First-principles data

Within HSE06, a random substitutional alloy of Sr0.1Ba0.9WO4 (No. 88) is found to have an Ec(k ≈ (0.36, 0.54, 0)) − E_VBM of 6.41 eV and an Ec(k ≈ (0.3, 0.06, 1)) − E_VBM of 6.58 eV.